DFT results

compound  symmetry  method  mean nearest-neighbour (NN) distance of germanium for a coordination number of 6 [Å]  mean nearest-neighbour (NN) distance of tin for a coordination number of 6 [Å]
Mg2Sn2GeO8  C2  r2SCAN  1.921  2.069